Calculated properties

| Compound | Symmetry | Case | Theory | Remark | ΔHf [eV/atom] | experimental value |
|---|---|---|---|---|---|---|
| BiAsSeTe2 | - | free-standing 2D crystal | MACE-MPA-0 (machine-learned potential) | - | -0.17 | - |
| TaMoS2Se2 | - | free-standing 2D crystal | MS2 | doubtful: it includes the strain energy of another functional's geometry | -0.86 | - |
| vanadium molybdenum carbide (VMoC2) | R-3m | - | RPBE | doubtful: it includes the strain energy of another functional's geometry | -0.19 | - |
| manganese iron boride (MnFeB2) | Pmc21 | - | PBE | doubtful: it includes the strain energy of another functional's geometry | -0.46 | - |
| Al3B5N8 | Pm | - | LDA | doubtful: it includes the strain energy of another functional's geometry | -1.10 | - |
| Zn2CuGeO4 | R3m | - | PBEsol | - | -1.11 | - |
| B2NP | P-6m2 | - | PET-MAD-S 1.6+D3(BJ) (machine-learned potential) | - | 0.11 | - |
| BaCaZr2O6 | Cmmm | - | revPBE | doubtful: it includes the strain energy of another functional's geometry | -3.07 | - |
| aluminum yttrium oxide (AlYO3) | P3m1 | - | LDA | doubtful: it includes the strain energy of another functional's geometry | -3.36 | AlYO3 (perovskite, Pnma): formation enthalpy -1813.4 kJ/mol (298 K) |
| Ti3CoSi3Ge | Pm | - | r2SCAN | doubtful: it includes the strain energy of another functional's geometry | -0.48 | - |
| Co2GeSi | Pmn21 | - | MACE-MPA-0 (machine-learned potential) | - | -0.37 | - |
| Ni4SiV3 | Pm | - | PBE | doubtful: it includes the strain energy of another functional's geometry | -0.21 | - |